Computed values

Within r2SCAN meta-GGA, the Ta-doped (10-13)[1-210] symmetric tilt GB in hcp Ru (solute replacing Ru at 2.6 Å from the GB plane, coverage of 1 atom per 0.67 nm²) (remark: this method missed its lab check) is found to have a segregation energy from a substitutional site in bulk Ru (negative if bound) of 0.06 eV.